{"formula": "NbV7W6", "sg": "Pm, monoclinic", "xc": "DFT (PBEsol)", "theoretical density [g cm⁻³]": 12.78, "average nearest-neighbor distance [Å]": 2.621, "a-axis lattice constant [Å]": 6.666, "cell parameter along the b axis [Å]": 4.341, "c lattice constant [Å]": 7.525, "interaxial angle β in the conventional cell [deg]": 112.1}
{"formula": "Ti2MnSe3S3", "sg": "Cm", "xc": "r2SCAN+rVV10", "theoretical density [g cm⁻³]": 4.377, "average nearest-neighbor distance [Å]": 2.416, "a-axis lattice constant [Å]": 13.22, "cell parameter along the b axis [Å]": 3.469, "c lattice constant [Å]": 8.408, "interaxial angle β in the conventional cell [deg]": 107.9}
{"formula": "Ag2Au2Sn", "sg": "Cm, monoclinic", "xc": "DFT (PBEsol)", "theoretical density [g cm⁻³]": 13.50, "average nearest-neighbor distance [Å]": 2.865, "average distance from Ag to its 12 nearest neighbors [Å]": 2.936, "average distance from Au to its 12 nearest neighbors [Å]": 2.937}
{"formula": "La2PSe", "sg": "C2/c, monoclinic", "xc": "DFT (r2SCAN)", "theoretical density [g cm⁻³]": 5.714, "average nearest-neighbor distance [Å]": 2.990, "a-axis lattice constant [Å]": 8.621, "cell parameter along the b axis [Å]": 17.17, "c lattice constant [Å]": 7.437, "interaxial angle β in the conventional cell [deg]": 125.0}